Computed values

Rb2SnBr5Cl in I4mm, no. 107
functional: HSE06 hybrid DFT
calculated smallest direct gap: 2.35 eV
calculated band gap including spin-orbit coupling: 2.27 eV
calculated smallest direct gap including spin–orbit coupling (SOC): 2.27 eV

Zr2MnGa2 in P4/mbm, no. 127
functional: r2SCAN meta-GGA
E_form: -0.54 eV per atom

Sm2(CN2)3 in C2/m, no. 12
functional: r2SCAN meta-GGA
effective mass of electrons: 0.81 m_e

C6H7ClO4S in P212121
functional: r2SCAN+rVV10
m_h* (∥ a): 2.9 m_e
hole effective mass along the c axis: 22 m_e
effective hole mass parallel to b: 24 m_e

KLi2VCl6 in R-3, no. 148
functional: r2SCAN+U+rVV10
principal EFG component V_zz at the Cl site: 7.97 ×10²¹ V/m²
Cl quadrupolar asymmetry parameter η_Q: 0.18
Cl quadrupolar coupling constant C_Q (absolute value): 15.7 MHz
highest zero-field quadrupole resonance frequency of the Cl nuclei: 7.91 MHz

V7Cr in I4/mmm, no. 139
functional: r2SCAN meta-GGA
remark: elastically unstable
elastic constant C11: 176 GPa
elastic constant C12: 192 GPa
elastic constant C13: 105 GPa
elastic constant C33: 234 GPa
elastic constant C44: 8.4 GPa
elastic constant C66: 71.5 GPa

FeRuIrAl in F-43m, no. 216
functional: r2SCAN meta-GGA
magnetic moment: 1.03 Bohr magnetons per atom

LaCu9Zn2 in I41/amd, no. 141
functional: r2SCAN meta-GGA
position of the reflectivity dip: 480 nm
dip reflectivity R_dip: 53 %

C8H2Cl5N in P21/m, no. 11
functional: HSE06 hybrid DFT
calculated smallest direct gap: 3.52 eV
calculated band gap including spin-orbit coupling: 3.46 eV

Sb2Te2S in Pnma, no. 62
functional: r2SCAN+rVV10
shortest Sb–S bond length: 2.46 Å
shortest Sb–Te bond length: 2.86 Å

K4TlPu3Se8 in R-3m, no. 166
functional: r2SCAN+rVV10
E_form: -1.55 eV per atom

CeNiGa6 in P4/mmm, no. 123
functional: r2SCAN meta-GGA
resistivity × MFP, worst axis: 25.3 ×10⁻¹⁶ Ω m²